Simulation summary

GGA-PBE run on Y2CoGa8 (P4/mmm, No. 123) finished: lattice parameter along the a axis = 4.245 Å, cell parameter along the c axis = 11.15 Å, D_calc = 6.567 g/cm^3, average nearest-neighbour interatomic distance = 2.763 Å [lab value: a = 4.226, c = 11.04 Å (Ho2CoGa8 type)]